HISS gives an added Cl atom at a regular Si-Si bond near the Si4O5N2/Si(001) interface (located in Si, interface 1 at a distance of 1.0 Å) (remark: one site in one model; not checked against measurements) an energy gained on binding a free chlorine atom when the Fermi level lies at the valence band maximum of silicon of 2.63 eV and a Cl binding energy with respect to the isolated atom, Fermi energy at the centre of the Si band gap (positive if binding is favourable) of 1.93 eV. r2SCAN on PBEsol geometries predicts that Ir36Ta54N10 in amorphous form (structure obtained by quenching the liquid) (remark: not fully relaxed; a learned potential made the glass) has an approximate fraction of the projected DOS at the Fermi energy on Ir atoms of 34 %, an approximate fraction of the projected DOS at the Fermi energy on Ta atoms of 64 % and an approximate fraction of the projected DOS at the Fermi energy on N atoms of 1 %. LAK ΔSCF on r2SCAN geometries gives an In atom (with a share of the trapped electrons; neighbours O at 2.20, 2.31, 2.38 and 2.39 Å; nearest metal Zn at 2.74 Å; 3.99 Å from the defect) at interstitial H (charge -1; as a hydroxyl; nearest metals Zn at 2.5 Å, Ga at 2.5 Å, Ga at 2.6 Å, Zn at 2.9 Å and Ga at 3.1 Å) in amorphous multicomponent oxide with In, Ga and Zn cations in a mole ratio of 1:2:1 (remark: not checked against measurements; a learned potential made the glass; it may ionize in a larger cell; metals trap two of the electrons, and in HSE06 such forms are almost never as stable as charge +1; includes a lasting rearrangement of the glass; without the cell's charged background, about 0.2 eV higher per unit of positive charge) a XPS chemical shift ΔEb of the In 3d level relative to its mean in the defect-free film of -0.68 eV. DD-PBE0 on HSE06 geometries predicts that the C-vacancy pair (CN–VN) in cubic boron nitride (charge -1, spin 1/2, about Cs symmetry, nucleus: B with 3 N at 1.53 to 1.60 Å, with the most spin) has an isotropic ¹¹B hyperfine coupling constant of 191 MHz, a dipolar hyperfine coupling T of ¹¹B (A∥ = a_iso + 2T) of 20.4 MHz and a net spin within the atom's Voronoi cell of 0.296 electrons. HSE06 + one-dimensional multiphonon theory gives the Ca-P pair (CaGa–PN) in gallium nitride (spin-polarized, total moment 1 μB at charge state +2 and 0 μB at charge state +1, not the lowest-energy structure but a metastable one at charge state +1) (remark: it has rearranged away from the named sites; one charge is never the lowest (negative U); from an extrapolated curve; such values missed their lab check badly, and real capture can be far faster) a direct NMP hole capture cross section, 300 K, charge state +1 of 1.2e-16 cm², a direct NMP hole capture cross section, 150 K, charge state +1 of 3e-17 cm², a direct NMP hole capture cross section, 450 K, charge state +1 of 2.2e-16 cm², a nonradiative hole capture coefficient at 300 K, direct multiphonon emission, for a centre initially in charge state +1 of 1.2e-09 cm³/s and a thermal activation energy of σp near 300 K, hole capture by the defect in charge state +1 of 0.04 eV. r²SCAN gives an O atom (bonded to 3 Ga; 2.87 Å from the defect) at an O vacancy (charge +2; the missing O was bonded to 2 Ga and 1 Zn; nearest metals Ga at 2.0 Å, Ga at 2.1 Å, Zn at 2.5 Å, Ga at 3.6 Å and Zn at 3.7 Å) in amorphous gallium-zinc oxide (5:1 Ga:Zn) (remark: not checked against measurements; a learned potential made the glass; without the cell's charged background, about 0.2 eV higher per unit of positive charge; with the core hole its sign may differ) an O 1s XPS binding energy shift (initial-state approximation) referenced to the mean of all O sites in the defect-free film of 0.39 eV and an O 1s BE shift (initial state only, same atom, defective minus pristine) of 0.41 eV. r2SCAN on r2SCAN+rVV10 geometries predicts that a surface Ir atom (bonded to 9 Ir, and to Si of the adsorbate; 0.1 Å above the adsorbate-free surface's top heavy atom; one of 2 alike) beside intact adsorbed SiCl2 on pristine Ir(111) (coverage = 0.98/nm2) (remark: at best metastable, as a reacted form is lower) has an initial-state Bader charge of Ir (no core hole) of -0.51 e and a Bader charge on Ir in the core-hole state, including the charge of the hole of -0.62 e. r2SCAN on HSE06 geometries predicts that the Ti-Y pair (TiHf–YHf) in hafnium silicate in I41/amd, tetragonal (charge 0, spin 1/2, about C1 symmetry, nucleus: Hf with 8 O at 2.08 to 2.69 Å, 4.74 Å from the atom with the most spin) has a net spin within the atom's Voronoi cell of 0.000 electrons. r2SCAN with HSE06 band edges gives Ru replacing Mg (RuMg) in ordered Mg0.5Zn0.5O in Pmc21, orthorhombic (ordered phase of the alloy) a maximum stable charge state, q_max of 3 e and a lowest stable defect charge state of 0.00 e. r²SCAN predicts that Mg on Al's site next to interstitial H in alpha-Al2O3 in R-3c (net spin 1 μB at charge -1 and 0 μB at charge -2, in a metastable form at charge -1) (remark: one charge is never the lowest (negative U); the pair isn't bound at some charges; such values missed their lab check) has an emission FWHM at 0 K for hole capture in charge state -2 of 0.84 eV. PBEsol on HSE06 geometries predicts that P on C's site next to interstitial O in 4H-SiC in P63mc (4H polytype, charge 0, spin 1/2, on the quasi-cubic site of C, about C1 symmetry, nucleus: Si with 4 C at 1.91 to 1.93 Å, 3.18 Å from the atom with the most spin) (remark: this charge is never the stable one; probably depends on the cell's size; sensitive to the k-mesh) has a net spin within the atom's Voronoi cell of 0.009 electrons. r²SCAN gives In at the Σ11 (113)[1-10] symmetric tilt grain boundary in bcc Mo (one solute per 0.99 nm² of boundary area) (remark: not checked against measurements) an E_seg^FS (substitutional site in bulk Mo → as-cleaved surface site, negative = bound) of -2.41 eV. ωB97M-V//ωB97X-D3(BJ) predicts that the gas-phase reaction between SiF4 and SiF2 yielding the insertion product SiF3SiF3 (remark: this method missed its lab check on activation energies) has an enthalpy of activation at 298 K (singlet pathway, from separated reactants) of 82.9 kJ/mol. HSE06 ΔSCF on r2SCAN+rVV10 geometries predicts that a Cl atom (bonded to Si, and to Al of the surface) of intact adsorbed SiMe3Cl on AlN(0001) with 75% F coverage relative to the top-layer Al sites (coverage = 1.00/nm2) (remark: its lab check passed, but had no case like this; the slab has an unscreened polarization field; the slab's own field lowers the top's lines by roughly 0.55 eV against the substrate's; at best metastable, as a reacted form is lower; a bond of the surface opens) has a Cl 2p3/2 binding energy (referenced to the vacuum level of the adsorbate-free surface, calibrated to one measured line) of 206.66 eV. ωB97M-V//ωB97X-D3(BJ) predicts that the gas-phase ligand exchange NbH3Cp2 + AlCl3 → NbH2Cp2Cl + AlHCl2 has a κ_Eck at 100 °C for the highest-lying TS of 1, a κ_Eck at 200 °C for the highest-lying TS of 1, a κ_Eck at 300 °C for the highest-lying TS of 1 and a κ_Eck at 400 °C for the highest-lying TS of 1. HISS predicts that near-interface N_O in an a-SiO2/a-InGaZnO4 stack (in the amorphous InGaZnO4, 6.3 Å away from interface 2) (remark: one site in one model; a metastable level in HSE06; includes a wider rearrangement of the stack; an unsure charge correction; its depth differs with its charge; the same calculation in HSE06 missed its lab check) has a thermodynamic charge-state transition energy (+5/+4) measured from the valence band top of amorphous InGaZnO4 of 2.23 eV and a thermodynamic charge-state transition energy (+4/+3) measured from the valence band top of amorphous InGaZnO4 of 2.46 eV.